DFT results

RbBaScSi3O9 (space group P21/c) by r2SCAN shifted to the HSE06 gap => refractive index at 589 nm (at 12° from c) 1.69, refractive index at 589 nm (at 43° from a) 1.69, refractive index at 589 nm (along b) 1.71
C13H16Ru (space group P-1) by r2SCAN+rVV10 shifted to the HSE06 gap => refractive index at 589 nm (at 43° from c) 1.83, refractive index at 589 nm (at 29° from b) 1.87, refractive index at 589 nm (at 39° from a) 2.13
CoAsP (space group P21/c) by r2SCAN shifted to the HSE06 gap => refractive index at 589 nm (nearly perpendicular to the bc plane) 4.91, refractive index at 589 nm (along b) 4.86, refractive index at 589 nm (at 9° from c) 5.16
RaSr2Bi2 (space group P-3m1) by r2SCAN+rVV10 shifted to the HSE06 gap => refractive index at 589 nm (across c) 3.74, refractive index at 589 nm (along c) 4.42
Rb6CaO4 (space group P63mc) by r2SCAN shifted to the HSE06 gap => refractive index at 589 nm (across c) 1.80, refractive index at 589 nm (along c) 1.83
Ba2(NO3)(OH)3 (space group P-62m) by r2SCAN shifted to the HSE06 gap => refractive index at 589 nm (across c) 1.71, refractive index at 589 nm (along c) 1.61
CaRhIrO6 (space group P-31c) by r2SCAN shifted to the HSE06 gap => refractive index at 589 nm (across c) 1.66, refractive index at 589 nm (along c) 1.80
CsKIn2I8 (space group R-3) by r2SCAN shifted to the HSE06 gap+SOC => refractive index at 589 nm (across c) 2.05, refractive index at 589 nm (along c) 2.02
DyAgSe2 (space group I41md) by r2SCAN shifted to the HSE06 gap => refractive index at 589 nm (across c) 3.09, refractive index at 589 nm (along c) 2.93
Bi2MgHfO6 (space group P21/c) by r2SCAN shifted to the HSE06 gap+SOC => refractive index at 589 nm (along b) 2.48, refractive index at 589 nm (nearly perpendicular to the ab plane) 2.52, refractive index at 589 nm (at 3° from a) 2.56
GeSe2 (space group Fdd2) by r2SCAN+rVV10 shifted to the HSE06 gap => refractive index at 589 nm (along a) 2.81, refractive index at 589 nm (along b) 2.77, refractive index at 589 nm (along c) 2.69; vs expt.: GeSe2 (phase not stated): refractive index = 2.83 (at 589 nm, middle principal value)
C14H34B18CoOS4 (space group P1) by r2SCAN+rVV10 shifted to the HSE06 gap => refractive index at 589 nm (at 44° from b) 1.77, refractive index at 589 nm (at 32° from a) 1.96, refractive index at 589 nm (at 17° from c) 2.29
BaCdNiF6 (space group P-31c) by r2SCAN+U shifted to the HSE06 gap => refractive index at 589 nm (across c) 1.51, refractive index at 589 nm (along c) 1.50
Ba3Bi2O6 (space group I4/mmm) by r2SCAN shifted to the HSE06 gap+SOC => refractive index at 589 nm (across c) 2.68, refractive index at 589 nm (along c) 2.38
Ti3Br7Cl (space group Cm) by r2SCAN+U+rVV10 shifted to the HSE06 gap => refractive index at 589 nm (at 18° from a) 1.83, refractive index at 589 nm (along b) 2.01, refractive index at 589 nm (at 18° from c) 2.17
Tl8NpS6 (space group R-3) by r2SCAN+rVV10 shifted to the HSE06 gap => refractive index at 589 nm (across c) 3.50, refractive index at 589 nm (along c) 3.65